r2SCAN+rVV10 run on RuCp2 adsorbed on bare β-Si3N4(10-10), molecular adsorbate, areal density 0.76 nm⁻² finished: d_min(Ru_ads-Si_surf) = 2.62 Å, largest change in Ru-C bond length on adsorption = 0.088 Å, largest C-C bond length change, adsorbed minus free molecule = -0.017 Å